Calculated properties

Crystal; Symmetry; Theory; Result
CsKNaI3; P21/m; r2SCAN+rVV10; "K quadrupolar coupling constant C_Q (absolute value) 1.16 MHz; maximum potassium nuclear quadrupole resonance (NQR) frequency 0.642 MHz; V_zz at the Na nucleus 0.125 ×10²¹ V/m²; EFG asymmetry parameter η at the Na site 0.16; Na quadrupolar coupling constant C_Q (absolute value) 0.316 MHz; maximum sodium nuclear quadrupole resonance (NQR) frequency 0.158 MHz"
WLiCs2F6; #59; r2SCAN+U; "Li quadrupolar coupling constant C_Q (absolute value) 0.153 MHz; maximum lithium nuclear quadrupole resonance (NQR) frequency 0.082 MHz; V_zz at the W nucleus 2.84 ×10²¹ V/m²; EFG asymmetry parameter η at the W site 0.22"
CoMgF4; #121; r2SCAN+U; "Co quadrupolar coupling constant C_Q (absolute value) 67.1 MHz; maximum cobalt nuclear quadrupole resonance (NQR) frequency 14.2 MHz"
GdVB4; Pbam; r2SCAN; "V quadrupolar coupling constant C_Q (absolute value) 6.70 MHz; maximum vanadium nuclear quadrupole resonance (NQR) frequency 1.31 MHz"
NiSrBaO4; #107; r2SCAN+U; "Sr quadrupolar coupling constant C_Q (absolute value) 5.82 MHz; maximum strontium nuclear quadrupole resonance (NQR) frequency 0.970 MHz; V_zz at the Ni nucleus -2.99 ×10²¹ V/m²; EFG asymmetry parameter η at the Ni site 0.00; Ni quadrupolar coupling constant C_Q (absolute value) 11.7 MHz; maximum nickel nuclear quadrupole resonance (NQR) frequency 5.85 MHz"
ZnCu2Sc8; #12; r2SCAN; "Zn quadrupolar coupling constant C_Q (absolute value) 1.13 MHz; maximum zinc nuclear quadrupole resonance (NQR) frequency 0.336 MHz"
NpInHgI6; #149; r2SCAN+U; "I quadrupolar coupling constant C_Q (absolute value) 568 MHz; maximum iodine nuclear quadrupole resonance (NQR) frequency 158 MHz"
TaGeAs; #129; r2SCAN; "Ge quadrupolar coupling constant C_Q (absolute value) 58.5 MHz; maximum germanium nuclear quadrupole resonance (NQR) frequency 9.75 MHz; V_zz at the As nucleus -1.95 ×10²¹ V/m²; EFG asymmetry parameter η at the As site 0.00; As quadrupolar coupling constant C_Q (absolute value) 14.7 MHz; maximum arsenic nuclear quadrupole resonance (NQR) frequency 7.35 MHz"
Sc3Ru3Ge2As; P-62m; r2SCAN; "Ru quadrupolar coupling constant C_Q (absolute value) 91.6 MHz; maximum ruthenium nuclear quadrupole resonance (NQR) frequency 26.0 MHz; V_zz at the Ge nucleus 3.21 ×10²¹ V/m²; EFG asymmetry parameter η at the Ge site 0.00; Ge quadrupolar coupling constant C_Q (absolute value) 15.2 MHz; maximum germanium nuclear quadrupole resonance (NQR) frequency 2.53 MHz"
(CH6N3)(BF4); #160; r2SCAN+rVV10; "N quadrupolar coupling constant C_Q (absolute value) 4.27 MHz; maximum nitrogen nuclear quadrupole resonance (NQR) frequency 3.54 MHz"
Sr2MgIrGa2; Ibam; r2SCAN; "Mg quadrupolar coupling constant C_Q (absolute value) 3.79 MHz; maximum magnesium nuclear quadrupole resonance (NQR) frequency 1.14 MHz; V_zz at the Ga nucleus 5.28 ×10²¹ V/m²; EFG asymmetry parameter η at the Ga site 0.35; Ga quadrupolar coupling constant C_Q (absolute value) 21.8 MHz; maximum gallium nuclear quadrupole resonance (NQR) frequency 11.1 MHz"
Pt2NiZr; #139; r2SCAN; "Ni quadrupolar coupling constant C_Q (absolute value) 24.4 MHz; maximum nickel nuclear quadrupole resonance (NQR) frequency 12.2 MHz"
RhNiMg2P2; #72; r2SCAN; "Ni quadrupolar coupling constant C_Q (absolute value) 8.66 MHz; maximum nickel nuclear quadrupole resonance (NQR) frequency 4.87 MHz; V_zz at the Rh nucleus -2.18 ×10²¹ V/m²; EFG asymmetry parameter η at the Rh site 0.14; V_zz at the P nucleus -4.16 ×10²¹ V/m²; EFG asymmetry parameter η at the P site 0.22"
PtGdSbO6; #149; r2SCAN; "Sb quadrupolar coupling constant C_Q (absolute value) 81.1 MHz; maximum antimony nuclear quadrupole resonance (NQR) frequency 24.3 MHz; V_zz at the O nucleus -11.7 ×10²¹ V/m²; EFG asymmetry parameter η at the O site 0.65; O quadrupolar coupling constant C_Q (absolute value) 7.24 MHz; maximum oxygen nuclear quadrupole resonance (NQR) frequency 2.03 MHz"
NbHfCAs; #164; r2SCAN; "Nb quadrupolar coupling constant C_Q (absolute value) 4.59 MHz; maximum niobium nuclear quadrupole resonance (NQR) frequency 0.766 MHz; V_zz at the As nucleus -4.38 ×10²¹ V/m²; EFG asymmetry parameter η at the As site 0.00; As quadrupolar coupling constant C_Q (absolute value) 33.0 MHz; maximum arsenic nuclear quadrupole resonance (NQR) frequency 16.5 MHz"
PdKHCl6; #2; r2SCAN+rVV10; "H quadrupolar coupling constant C_Q (absolute value) 0.036 MHz; maximum hydrogen nuclear quadrupole resonance (NQR) frequency 0.030 MHz"
Pt9TiSc2; #123; r2SCAN; "Ti quadrupolar coupling constant C_Q (absolute value) 2.98 MHz; maximum titanium nuclear quadrupole resonance (NQR) frequency 0.639 MHz"
ReO2Cl3; #58; r2SCAN+rVV10; "O quadrupolar coupling constant C_Q (absolute value) 3.77 MHz; maximum oxygen nuclear quadrupole resonance (NQR) frequency 1.13 MHz"
Ni7GeSb2P2; #139; r2SCAN; "Sb quadrupolar coupling constant C_Q (absolute value) 60.9 MHz; maximum antimony nuclear quadrupole resonance (NQR) frequency 18.3 MHz; V_zz at the P nucleus -3.21 ×10²¹ V/m²; EFG asymmetry parameter η at the P site 0.00"
Ca2Lu2Sn2O; I4/mmm; r2SCAN; "Lu quadrupolar coupling constant C_Q (absolute value) 816 MHz; maximum lutetium nuclear quadrupole resonance (NQR) frequency 175 MHz; V_zz at the Sn nucleus -2.79 ×10²¹ V/m²; EFG asymmetry parameter η at the Sn site 0.00; V_zz at the O nucleus 0.75 ×10²¹ V/m²; EFG asymmetry parameter η at the O site 0.00"
Sn3Ru4Mg; #139; r2SCAN; "Ru quadrupolar coupling constant C_Q (absolute value) 19.6 MHz; maximum ruthenium nuclear quadrupole resonance (NQR) frequency 5.50 MHz"
TiTaAlC; P-6m2; r2SCAN; "Ta quadrupolar coupling constant C_Q (absolute value) 974 MHz; maximum tantalum nuclear quadrupole resonance (NQR) frequency 209 MHz; V_zz at the C nucleus 0.21 ×10²¹ V/m²; EFG asymmetry parameter η at the C site 0.00"
Zn2Rh3Ta; #123; r2SCAN; "Zn quadrupolar coupling constant C_Q (absolute value) 1.01 MHz; maximum zinc nuclear quadrupole resonance (NQR) frequency 0.303 MHz"
C14H8ClCrHgNO3; P21; r2SCAN+rVV10; "Cr quadrupolar coupling constant C_Q (absolute value) 12.8 MHz; maximum chromium nuclear quadrupole resonance (NQR) frequency 6.42 MHz; V_zz at the Cl nucleus 18.8 ×10²¹ V/m²; EFG asymmetry parameter η at the Cl site 0.10; Cl quadrupolar coupling constant C_Q (absolute value) 37.2 MHz; maximum chlorine nuclear quadrupole resonance (NQR) frequency 18.6 MHz"